Calculated properties

rev-vdW-DF2 predicts that CH2CNHCH2 on the (0001) surface of ruthenium has a shortest interfacial C–Ru bond, adsorbate C to surface Ru of 2.04 Å, a shortest interfacial N–Ru bond, adsorbate N to surface Ru of 2.17 Å, a max. C-H bond length (adsorbate) of 1.10 Å, a r(C–C) within the adsorbate of 1.43 Å, a max. C-N bond length (adsorbate) of 1.48 Å and an intramolecular N–H bond length of the adsorbed species of 1.03 Å.

rev-vdW-DF2 gives CF2 adsorbed on a bare RuAl(110) slab (intact molecule, surface coverage 1.00 nm^-2) (remark: at best metastable, as a reacted form is lower in r2SCAN+rVV10) a closest bonding distance of adsorbate C to surface Ru of 2.05 Å.